Experiment gives Re2N (phase not stated) a formation enthalpy of 4.1 kJ/mol (298 K). Calculations on Re2N [P63/mmc] with r²SCAN yield an enthalpy of formation of -0.05 eV atom⁻¹.

Calculations on CuPS [Pnma] with r²SCANh yield an enthalpy of formation of -0.32 eV atom⁻¹.

Calculations on a (0001)-oriented surface of Sb8Te9 [R-3m] with r²SCAN+D4 yield a surface energy of 0.14 J/m2.

Calculations on a (102)-oriented surface of SrPdCu [Pnma] with r²SCAN yield an E_vac − E_F of 2.68 eV.

With r²SCAN, we obtain for GdB3O6 (gadolinium metaborate) [C2/c] a shear modulus of 45 GPa and an E-modulus of 122 GPa.

Calculations on Pb7Ga16CrTe16Se16 [C2] with HSEsol yield an enthalpy of formation of -0.53 eV atom⁻¹.

Calculations on Hf2MoIn [P4/mmm] with r²SCAN+rVV10 yield a shear modulus of 63 GPa and an E-modulus of 164 GPa.

Calculations on Hf3ZrN4 [P-6m2] with r²SCAN yield a cell volume per atom of 11.8 Å³/atom.

With r²SCAN, we obtain for YCoAl2 [Cmcm] a K_0 of 95 GPa.

Calculations on Pr2PbO [P4/nmm] with vdW-DF-cx (remark: 4f moments left out) yield a net spin moment of 0.00 μB/atom.

With PBEsol, we obtain for a (001)-oriented surface of Zr4Co2In5 [P2/m] (spin-restricted) a surface energy of 1.32 J/m2.

With r²SCAN, we obtain for the (011) surface of Nd3IO7 [C2221] a surface energy of 0.54 J/m2.